DFT results

1. orthorhombic As1 In2 P1 (space group Pmm2, orthorhombic), neutral indium vacancy defect (site 2 of 5), 32 atoms per supercell: optB88-vdW (remark: doubtful: the moment doesn't fit the electron count, so bands are partly filled on this k-mesh) total spin moment per cell 1.163 Bohr magnetons, maximum spin magnetic moment on a single atom 0.142 Bohr magnetons
2. orthorhombic Al1 F5 Mn1 (space group Cmcm, orthorhombic), germanium dopant on an aluminum site, substitution level 1/6: optPBE-vdW (remark: doubtful: the run may have ended in a false, metastable or unconverged electronic or spin state) total spin moment per cell 29 Bohr magnetons
3. trigonal Al5 As3 In1 Sb3 (space group P3m1, trigonal), lead dopant on an indium site, substitution level 1/4: r2SCAN (remark: doubtful: the moment doesn't fit the electron count, so bands are partly filled on this k-mesh) total spin moment per cell 0.750 Bohr magnetons, maximum spin magnetic moment on a single atom 0.083 Bohr magnetons
4. rock-salt MgSe (space group Fm-3m), Bi substituting for Se, 1 in 27: mBEEF total spin moment per cell 0.999 Bohr magnetons, maximum spin magnetic moment on a single atom 0.303 Bohr magnetons
5. Mn2CoAl (space group F-43m), Mg substituting for Al, 1 in 8: PBEsol (remark: doubtful) total spin moment per cell 15.09 Bohr magnetons, maximum spin magnetic moment on a single atom 2.478 Bohr magnetons
6. monoclinic Ge1 O8 P2 Sr1 (space group C2/c, monoclinic), neutral phosphorus interstitial, 48 atoms per supercell: PBEsol total spin moment per cell 1 Bohr magnetons, maximum spin magnetic moment on a single atom 0.160 Bohr magnetons
7. monoclinic Hf1 O10 Sc4 Ti1 (space group Cm, monoclinic), cadmium dopant on a scandium site (site 1 of 4), substitution level 1/12: PBEsol total spin moment per cell 1 Bohr magnetons, maximum spin magnetic moment on a single atom 0.258 Bohr magnetons
8. As1 In1, neutral arsenic vacancy defect, 32 atoms per supercell: PBEsol (remark: doubtful) total spin moment per cell 0.275 Bohr magnetons, maximum spin magnetic moment on a single atom 0.011 Bohr magnetons